Simulation summary

hydroxylated α-Al2O3(0001), with 15.3 bridging OH per nm², reaction O-H* + (O)2Zr(C5H5)(NMe2)* → (O)3Zr(C5H5)* + HNMe2 (later ligand exchange; following O-H* + ZrCp(NMe2)3 → O-Zr(C5H5)(NMe2)2* + HNMe2 and then O-H* + O-Zr(C5H5)(NMe2)2* → (O)2Zr(C5H5)(NMe2)* + HNMe2; the grafted Zr is bonded to three O of the surface), 1.37 nm² cell
functional: r2SCAN+rVV10
remark: the proton has already passed before the step; the starting fragment isn't quite the equation's
ΔZPE of the reaction to the separated products: -0.08 eV

Cl-substituted CdTe (F-43m, 6.25% Cl occupancy on the Te site, 9.0×10²⁰ cm⁻³), periodically arranged neutral impurities, cell dimensions from r2SCAN+rVV10 for the undoped crystal, no spin-orbit interaction
functional: LAK on r2SCAN geometries
remark: not checked against measurements; the mass is rough, as the band is strongly mixed
band velocity at the Fermi surface normalized to the undoped band's (corrected for the dopant array's band folding): 0.96

hexagonal lanthanum sesquioxide in #164, (Al_La + Y_La) complex, charge +1, spin 1/2, about C1 symmetry, nucleus: La with 7 O at 2.35 to 2.69 Å, 2.6 Å from the atom with the most spin
functional: HSE06
remark: a lower, rearranged state exists
∫(ρ↑ − ρ↓) dV over the atom's Voronoi cell: -0.005 electrons
site-projected net spin of p character (PAW sphere): 0.001 electrons
d-orbital spin population in the atom's PAW sphere: -0.005 electrons

Ga-Zn-O in the amorphous phase (Ga:Zn at. ratio 2:1), O atom (bonded to 3 Ga at 1.84 to 1.95 Å), quenched structure 5, no defects
functional: LAK on r2SCAN geometries
remark: such values missed their lab check; a learned potential made the glass
¹⁷O QCC (C_Q): 5.56 MHz